Calculated properties

SrZrSi₂O₇ (space group No. 14)
functional: r2SCAN+rVV10
density: 3.95 g/cm3
E_hull (compound itself excluded from the hull): 16 meV per atom
cohesive energy of the solid: 6.80 eV/atom

rocksalt yttrium monoselenide (space group No. 225)
functional: DFT (r2SCAN)
density: 5.84 g/cm3
E_hull (compound itself excluded from the hull): -27 meV per atom
cohesive energy of the solid: 5.33 eV/atom
DOS at the Fermi level: 0.50 per eV per atom

calcium orthotellurate (Ca₃TeO₆) (space group No. 14)
functional: DFT (r2SCAN)
density: 4.40 g/cm3
E_hull (compound itself excluded from the hull): -72 meV per atom
cohesive energy of the solid: 5.17 eV/atom

intermetallic K₂Hg₆Sn (space group No. 164)
functional: DFT (r2SCAN)
density: 8.91 g/cm3
E_hull (compound itself excluded from the hull): 15 meV per atom
cohesive energy of the solid: 1.09 eV/atom
DOS at the Fermi level: 0.39 per eV per atom

platinum bismuth telluride (Pt₃Bi₄Te₂) (space group No. 157)
functional: DFT (PBEsol)
density: 11.92 g/cm3
E_hull (compound itself excluded from the hull): 23 meV per atom
DOS at the Fermi level: 0.42 per eV per atom

intermetallic Sc₄RhIn₃ (space group No. 123)
functional: DFT (r2SCAN)
density: 6.22 g/cm3
E_hull (compound itself excluded from the hull): 17 meV per atom
cohesive energy of the solid: 4.27 eV/atom
DOS at the Fermi level: 0.55 per eV per atom

CuGa2AsTe2 (space group I-4m2)
functional: r2SCAN+rVV10
density: 5.82 g/cm3
E_hull (compound itself excluded from the hull): 17 meV per atom
cohesive energy of the solid: 3.39 eV/atom

ordered Hf₀.₂₅Zr₀.₇₅O₂ (space group No. 1)
functional: DFT (r2SCAN)
density: 6.84 g/cm3
E_hull (compound itself excluded from the hull): 0 meV per atom
cohesive energy of the solid: 7.60 eV/atom

calcium zinc tin oxide (Ca₇Zn₂₄SnO₃₂) (space group No. 1), spin polarization neglected
functional: B3LYP
density: 4.75 g/cm3

Hf₄AlC₂N (space group No. 186)
functional: DFT (r2SCAN)
density: 11.39 g/cm3
E_hull (compound itself excluded from the hull): 53 meV per atom
cohesive energy of the solid: 7.32 eV/atom
DOS at the Fermi level: 0.52 per eV per atom

Sm2Pd5Cu5 (space group Amm2), no spin
functional: DFT (r2SCAN)
density: 9.73 g/cm3
DOS at the Fermi level: 0.373 per eV per atom

hollandite-type KTi₆O₁₂
functional: DFT (r2SCAN)
density: 3.75 g/cm3
cohesive energy of the solid: 6.56 eV/atom
DOS at the Fermi level: 0.377 per eV per atom

gadolinium copper sulfide (GdCuS₂) (space group No. 14)
functional: r2SCAN+rVV10
density: 6.34 g/cm3
E_hull (compound itself excluded from the hull): -30 meV per atom
cohesive energy of the solid: 5.26 eV/atom

GdNi2Ga (space group Pmma)
functional: DFT (r2SCAN)
density: 8.79 g/cm3
E_hull (compound itself excluded from the hull): -1 meV per atom
cohesive energy of the solid: 4.57 eV/atom
DOS at the Fermi level: 0.45 per eV per atom

intermetallic GdMg (space group No. 123)
functional: DFT (r2SCAN)
density: 5.33 g/cm3
E_hull (compound itself excluded from the hull): -6 meV per atom
cohesive energy of the solid: 2.96 eV/atom
DOS at the Fermi level: 0.72 per eV per atom
experimental value: GdMg (CsCl type, Pm-3m): density = 5.442 g/cm³ (powder, 302 K, X-ray diffraction)

Ag₁₆Be₇Ge₈VS₃₂ (space group No. 82)
functional: r2SCANh
density: 4.47 g/cm3
E_hull (compound itself excluded from the hull): 26 meV per atom